Relaxed structures from a DFT study of an adlayer of atomic Cu on Al/Cu-terminated θ-CuAl2(101)

They can include metastable forms and reference structures, such as a clean host or a free molecule. Learned potentials proposed many of the starting structures, and made any amorphous part.

A slab (Al48Cu57), relaxed in rev-vdW-DF2 with the first 30 atoms held:
105
Lattice="12.0884 0 0 -3.0221 11.6434 0 0 0 22.5" pbc="T T F"
Al 3.979 2.763 6
Al 10.023 2.763 6
Al 0.957 6.644 6
Al 7.001 6.644 6
Al -2.065 10.525 6
Al 3.979 10.525 6
Cu 0 1.254 6.348
Cu 6.044 1.254 6.348
Cu 3.022 5.135 6.348
Cu 9.066 5.135 6.348
Cu 0 9.016 6.348
Cu 6.044 9.016 6.348
Al 0.957 3.626 6.696
Al 7.001 3.626 6.696
Al 3.979 7.507 6.696
Al 10.023 7.507 6.696
Al 0.957 11.388 6.696
Al 7.001 11.388 6.696
Al 2.065 1.235 7.896
Al 8.11 1.235 7.896
Al -0.957 5.116 7.896
Al 5.088 5.116 7.896
Al 2.065 8.997 7.896
Al 8.11 8.997 7.896
Cu 3.022 3.607 8.244
Cu 9.066 3.607 8.244
Cu 0 7.488 8.244
Cu 6.044 7.488 8.244
Cu 3.022 11.369 8.244
Cu 9.066 11.369 8.244
Al 1.961 5.942 8.424
Al 8.015 5.96 8.427
Al 5.032 9.881 8.419
Al 5.055 2.044 8.601
Al 11.124 2.077 8.589
Al -0.965 9.831 8.568
Al 10.139 7.491 9.821
Al 7.105 11.386 9.828
Al 1.053 3.555 9.907
Al 7.093 3.568 9.919
Al 4.142 7.556 9.889
Al 1.007 11.297 9.855
Al 1.331 0.175 10.319
Al 7.279 0.27 10.32
Cu 3.026 1.953 10.348
Cu 9.051 1.972 10.329
Al 1.29 8.003 10.323
Cu 9.08 9.728 10.311
Al 4.382 4.017 10.393
Al 10.409 4.047 10.377
Cu 0.01 5.862 10.364
Cu 6.024 5.857 10.389
Al 7.317 7.984 10.361
Cu 2.976 9.766 10.373
Cu 2.583 5.823 10.724
Cu 8.576 5.793 10.74
Cu 5.515 9.726 10.757
Cu 11.619 0.006 11.956
Cu 5.489 0.066 11.969
Cu -0.473 7.84 11.977
Cu 2.557 3.844 12.134
Cu 8.641 3.82 12.165
Cu 5.582 7.767 12.183
Cu 9.06 7.923 12.229
Cu 9.036 0.15 12.262
Cu 2.991 0.189 12.304
Cu -0.006 4.059 12.283
Cu 6.088 4.07 12.322
Cu 2.992 7.904 12.308
Al 1.127 1.881 12.414
Al 7.169 1.855 12.473
Al 1.187 9.664 12.516
Al 4.426 2.226 12.609
Al 10.489 2.151 12.555
Al 4.248 5.758 12.598
Al 10.328 5.814 12.59
Al 7.274 9.66 12.599
Al -1.657 9.953 12.577
Al 1.261 6.104 12.8
Al 4.231 10.004 12.814
Al 7.378 6.11 12.854
Cu 1.092 0.122 14.271
Cu 10.624 0.239 14.272
Cu 4.567 0.338 14.327
Cu 10.199 3.989 14.316
Cu -1.454 8.041 14.288
Cu 7.109 0.174 14.429
Cu 2.655 1.994 14.375
Cu 8.759 1.976 14.366
Cu 4.088 4.002 14.373
Cu 1.497 4.17 14.406
Cu 7.616 4.194 14.441
Cu 1.081 7.915 14.421
Cu 4.505 8.062 14.426
Cu 7.112 7.926 14.454
Cu 8.801 9.714 14.535
Cu -0.06 2.297 14.605
Cu 5.998 2.387 14.63
Cu 5.668 5.866 14.632
Cu 2.606 9.783 14.628
Cu -0.075 10.125 14.616
Cu -0.354 5.864 14.676
Cu 2.94 6.205 14.704
Cu 9.057 6.229 14.73
Cu 5.95 10.118 14.673

A slab (Al48Cu57), relaxed in rev-vdW-DF2 with the first 30 atoms held:
105
Lattice="12.0884 0 0 -3.0221 11.6434 0 0 0 22.5" pbc="T T F"
Al 3.979 2.763 6
Al 10.023 2.763 6
Al 0.957 6.644 6
Al 7.001 6.644 6
Al -2.065 10.525 6
Al 3.979 10.525 6
Cu 0 1.254 6.348
Cu 6.044 1.254 6.348
Cu 3.022 5.135 6.348
Cu 9.066 5.135 6.348
Cu 0 9.016 6.348
Cu 6.044 9.016 6.348
Al 0.957 3.626 6.696
Al 7.001 3.626 6.696
Al 3.979 7.507 6.696
Al 10.023 7.507 6.696
Al 0.957 11.388 6.696
Al 7.001 11.388 6.696
Al 2.065 1.235 7.896
Al 8.11 1.235 7.896
Al -0.957 5.116 7.896
Al 5.088 5.116 7.896
Al 2.065 8.997 7.896
Al 8.11 8.997 7.896
Cu 3.022 3.607 8.244
Cu 9.066 3.607 8.244
Cu 0 7.488 8.244
Cu 6.044 7.488 8.244
Cu 3.022 11.369 8.244
Cu 9.066 11.369 8.244
Al 1.966 5.966 8.416
Al 8.028 5.976 8.423
Al 5.041 9.89 8.428
Al 5.023 2.026 8.571
Al 11.069 2.035 8.561
Al -0.981 9.84 8.585
Al 1.037 3.527 9.784
Al 7.082 3.541 9.811
Al -1.914 7.484 9.849
Al 4.09 7.499 9.803
Al 1.037 11.291 9.832
Al 7.156 11.365 9.906
Al 7.25 0.266 10.341
Cu 2.994 1.965 10.338
Cu 9.029 1.964 10.313
Al 10.398 4.031 10.347
Cu 0.022 5.876 10.337
Al 1.179 8.083 10.326
Al 1.21 0.242 10.375
Al 4.377 3.996 10.386
Cu 6.02 5.871 10.358
Al 7.343 7.946 10.394
Cu 9.092 9.734 10.354
Cu 2.997 9.757 10.358
Cu 2.553 5.704 10.717
Cu 8.583 5.717 10.738
Cu 5.534 9.63 10.766
Cu 0.105 3.986 12.027
Cu 3.096 0.135 12.072
Cu 9.057 0.085 12.149
Cu 6.193 4.04 12.088
Cu 2.969 7.815 12.05
Cu 9.157 7.87 12.128
Cu -0.319 7.736 12.219
Cu 2.625 11.626 12.181
Cu 2.692 3.84 12.342
Cu 8.76 3.815 12.308
Cu 8.742 11.569 12.341
Al 10.571 2.063 12.386
Cu 5.644 7.738 12.365
Al 4.546 2.147 12.53
Al -1.487 9.866 12.531
Al 1.268 1.869 12.579
Al 7.277 1.851 12.574
Al 4.31 5.736 12.628
Al 10.418 5.736 12.615
Al 1.281 9.618 12.677
Al 7.326 9.576 12.671
Al 4.224 9.811 12.835
Al 1.329 5.951 12.864
Al 7.469 6.027 12.881
Cu 10.604 3.804 14.242
Cu 1.667 0.114 14.29
Cu 4.224 0.09 14.31
Cu 1.026 3.764 14.346
Cu 4.735 3.965 14.315
Cu 3.905 7.693 14.341
Cu -1.74 7.816 14.335
Cu 8.957 2.002 14.365
Cu 7.28 3.939 14.373
Cu 7.062 11.419 14.38
Cu 4.514 11.618 14.409
Cu 2.969 2.23 14.451
Cu 1.392 7.749 14.49
Cu 7.767 7.849 14.469
Cu 9.071 9.956 14.497
Cu -0.333 1.599 14.551
Cu 5.929 1.836 14.695
Cu 5.82 6.179 14.653
Cu 5.766 9.302 14.706
Cu 2.835 5.495 14.752
Cu 9.096 5.701 14.77
Cu -0.275 5.887 14.752
Cu -0.145 9.662 14.761
Cu 2.695 9.855 14.773

A slab (Al48Cu57), relaxed in rev-vdW-DF2 with the first 30 atoms held:
105
Lattice="12.0884 0 0 -3.0221 11.6434 0 0 0 22.5" pbc="T T F"
Al 3.979 2.763 6
Al 10.023 2.763 6
Al 0.957 6.644 6
Al 7.001 6.644 6
Al -2.065 10.525 6
Al 3.979 10.525 6
Cu 0 1.254 6.348
Cu 6.044 1.254 6.348
Cu 3.022 5.135 6.348
Cu 9.066 5.135 6.348
Cu 0 9.016 6.348
Cu 6.044 9.016 6.348
Al 0.957 3.626 6.696
Al 7.001 3.626 6.696
Al 3.979 7.507 6.696
Al 10.023 7.507 6.696
Al 0.957 11.388 6.696
Al 7.001 11.388 6.696
Al 2.065 1.235 7.896
Al 8.11 1.235 7.896
Al -0.957 5.116 7.896
Al 5.088 5.116 7.896
Al 2.065 8.997 7.896
Al 8.11 8.997 7.896
Cu 3.022 3.607 8.244
Cu 9.066 3.607 8.244
Cu 0 7.488 8.244
Cu 6.044 7.488 8.244
Cu 3.022 11.369 8.244
Cu 9.066 11.369 8.244
Al 5.004 2.092 8.45
Al 2.007 5.977 8.45
Al 8.062 6.018 8.431
Al 5.041 9.887 8.434
Al 11.125 2.072 8.589
Al -0.921 9.88 8.597
Al 4.065 7.532 9.843
Al 10.124 7.529 9.797
Al 7.088 11.351 9.845
Al 1.037 3.572 9.87
Al 7.183 3.711 9.93
Al 1.035 11.395 9.982
Al 1.263 0.292 10.349
Cu 9.074 1.975 10.308
Al 10.339 4.103 10.342
Cu -0.031 5.887 10.275
Cu 2.913 9.777 10.349
Cu 9.111 9.77 10.253
Al 7.248 0.277 10.353
Cu 2.992 2.03 10.42
Al 4.249 4.212 10.413
Cu 6.029 5.922 10.358
Al 1.05 8.109 10.416
Al 7.261 8.083 10.395
Cu 5.526 2.08 10.784
Cu 2.427 5.901 10.816
Cu 8.55 5.894 10.779
Cu 5.426 9.723 10.8
Cu 8.545 11.602 12.03
Cu -0.038 4.133 12.141
Cu 5.534 0.102 12.21
Cu 9 0.163 12.205
Cu 2.458 3.915 12.216
Cu 5.452 7.736 12.222
Cu 2.905 7.943 12.172
Cu 9.07 8.034 12.17
Cu 8.731 3.97 12.26
Cu 6.095 4.184 12.319
Cu 3.018 0.271 12.399
Al -1.547 9.993 12.368
Al 1.068 1.924 12.523
Al 7.312 1.987 12.524
Al 10.47 2.163 12.514
Al 10.448 6.007 12.47
Al 1.205 9.684 12.63
Al 4.062 5.758 12.778
Al 1.078 6.295 12.845
Al 7.098 9.628 12.772
Al 4.319 2.372 12.87
Al 7.373 6.242 12.885
Al 4.162 9.988 12.859
Cu -0.935 8.112 13.758
Cu 0.927 0.017 14.231
Cu 10.407 0.003 14.307
Cu 10.416 4.189 14.27
Cu 8.983 9.413 14.348
Cu 7.233 0.373 14.39
Cu 8.924 2.168 14.45
Cu 1.167 4.011 14.387
Cu 4.17 7.88 14.422
Cu 4.673 0.607 14.548
Cu 2.488 1.885 14.538
Cu 7.882 4.49 14.547
Cu 6.156 2.731 14.618
Cu 3.886 3.96 14.618
Cu 5.645 5.717 14.627
Cu 9.253 6.659 14.558
Cu 6.922 7.906 14.595
Cu 1.387 8.083 14.582
Cu 0.001 10.339 14.623
Cu -0.352 2.096 14.691
Cu 5.581 9.965 14.848
Cu 2.721 10.055 14.8
Cu 2.594 5.989 14.87
Cu -0.211 6.053 14.862
